- ZrSiO4 (I41/amd), Ru on Si's site: HSE06 (remark: less sure for a partly filled d or f shell; the host's gap may be too narrow) (-2/-1) charge transition level above the VBM 5.11 eV, (-2/-1) charge transition level below the CBM 1.35 eV, (-3/-2) charge transition level above the VBM 5.36 eV, (-3/-2) charge transition level below the CBM 1.09 eV
- reaction Ni(tmeda)Cl* → NiCl* + tmeda* on Ni/Si-terminated NiSi(010) (axes b < a < c), tmeda: tetramethylethylenediamine: harmonic transition-state theory on rev-vdW-DF2 (remark: this method missed its lab check on barriers; the saddle has no imaginary mode on a rigid slab; the surface itself rearranges) log₁₀ of the forward rate constant kf (s⁻¹) at 200 °C 9.2, log₁₀ of the forward rate constant kf (s⁻¹) at 300 °C 9.8, log₁₀ of the forward rate constant kf (s⁻¹) at 400 °C 10.2, base-10 logarithm of the per-site reverse rate constant in s⁻¹ at 300 °C and unit coverages 8.8
- indium(III) phosphide, Hᵢ–N_{P} complex, charge 0, spin 1/2, about C3v symmetry, nucleus: P with 4 In at 2.55 Å, 2.55 Å from the atom with the most spin, mean of 3 alike: DD-PBE0 on HSE06 geometries site spin magnetisation (Voronoi-cell integration) 0.062 electrons
- aluminum nitride, Co_{Al} defect, charge -1, spin 3/2, about C3v symmetry, nucleus: N with 3 Al at 1.84 to 1.86 Å and 1 Co at 2.02 Å, 2.02 Å from the atom with the most spin, mean of 3 alike: HSE06 ¹⁴N HFC principal value Aii (lowest in magnitude) 2.49 MHz, intermediate-magnitude principal value of the ¹⁴N hyperfine tensor 2.73 MHz, A(¹⁴N) principal value (largest in magnitude) 4.83 MHz, core contribution to A_iso(¹⁴N) -0.80 MHz
- InGaZnO₄ in the amorphous state, Ga atom (bonded to 4 O; 3.74 Å from the defect) at an O vacancy with one H 2.7 Å away (charge -1; as H on metal; the missing O was bonded to 1 In and 3 Zn; the metals nearest to the vacant site are In at 1.4 Å, Zn at 2.2 Å, Zn at 2.4 Å, Zn at 3.0 Å and In at 3.2 Å): r²SCAN (remark: such values missed their lab check; a learned potential made the glass; metals trap two of the electrons, and in HSE06 such forms are almost never as stable as charge +1; includes a lasting rearrangement of the glass) C_Q(⁷¹Ga) -21.5 MHz, quadrupole asymmetry parameter η 0.59
- third activated complex formed as water breaks the Si–N bond of Si(NHSiH₃)₂F-NHSiH₃ (a cluster mimicking silicon nitride) with the help of H₃PO₄ in an aqueous medium, 3 further explicit waters, etchant at 1 mol/L, associative path; at this point: H transfer: ωB97M-V/SMD//B3LYP-D4 Wiberg bond index (WBI) for the Si-N bond to the departing group 0.44, IAO charge q(N) of the leaving atom -0.94 e
- Pb-alloyed SrTiO₃ perovskite with 1 Pb on the Sr sublattice per 8 formula units, stress-free, space group R3, pseudocubic axes a ≤ b ≤ c: r²SCAN+rVV10 (remark: this method missed its lab check; the cell is polar, so this may be a frozen ferroelectric's response; omits the quantum motion that keeps real SrTiO3 non-polar) soft-mode frequency along the a axis 51 cm^-1, soft-mode wavenumber along b 51 cm^-1, c-axis soft-mode frequency 51 cm^-1, fractional soft-mode contribution to ε_ion along a 0.34, soft-mode share of the b-axis lattice permittivity 0.34, soft-mode fraction of the ionic dielectric tensor component ε_ion,cc 0.34
- Si–C cleavage reaction of Si(OH)F₂-CH₂SiH₃ (a cluster modeling SiC or SiCO) with H₃PO₄ in water, microsolvated by 3 extra waters, 1 mol/L etchant, associative route: ωB97M-V/C-PCM//B3LYP-D4 (remark: this method missed its lab check) largest free energy barrier at 25 °C measured from the reactants or any preceding minimum 163.7 kJ mol⁻¹, lg(k/s⁻¹) per bond from Eyring theory at 25 °C and c(etchant) = 1 mol/L -15.9
- amorphous In-Ga-Zn-O (In:Ga:Zn = 2:3:1), O atom (bonded to 2 In and 2 Ga; 3.49 Å from the defect) at an O vacancy holding one H (charge -1; as H on metal; the missing O was bonded to 2 In, 1 Ga and 1 Zn; nearest metals In at 1.7 Å, Zn at 2.2 Å, Ga at 2.3 Å, In at 3.1 Å and Ga at 3.4 Å): r²SCAN (remark: such values missed their lab check; a learned potential made the glass; it may ionize in a larger cell; metals trap two of the electrons, and in HSE06 such forms are almost never as stable as charge +1) oxygen-17 quadrupolar coupling C_Q 3.67 MHz, quadrupole asymmetry parameter η 0.61
- INT3 of Si-N bond cleavage in the Si₃N₄ cluster model Si(NH₂)₃-NH₂ by H₃PO₄ in aqueous solution, 4 further explicit waters, etchant at 1 mol/L, associative path; at this point: adduct: ωB97M-V/SMD//B3LYP-D4 Wiberg bond index (WBI) for the Si-N bond to the departing group 0.54, central Si atomic charge (IAO) 1.77 e, IAO charge q(N) of the leaving atom -0.80 e, Wiberg bond order (WBO) of the new silicon–oxygen bond 0.77
- a-GaZnO (Ga:Zn = 2:1), O atom (neighbours Ga at 1.89 Å (which has 4 O), Zn at 1.91 Å (3 O), Ga at 2.03 Å (3 O); 2.69 Å from the defect) at an O vacancy (charge 0; the missing O was bonded to 2 Ga and 1 Zn; nearest metals Ga at 1.5 Å, Ga at 1.7 Å, Zn at 2.6 Å, Zn at 3.2 Å and Ga at 3.6 Å): r²SCAN (remark: such values missed their lab check; a learned potential made the glass) oxygen-17 quadrupolar coupling C_Q 6.84 MHz, quadrupole asymmetry parameter η 0.80
- polar orthorhombic (Pca21) Hf₀.₅Zr₀.₅O₂ with Tb on 6.25% of the cation sites and compensating vacancies on 1.56% of the O sites, no applied stress, one quasirandom Hf₁₅Zr₁₅Tb₂O₆₃ supercell, lowest-energy route found for polarity inversion of 32 f.u., path unconstrained: HSE06 on r²SCAN+rVV10 geometries (remark: not checked against measurements) barrier height for polarization switching 40.1 meV per formula unit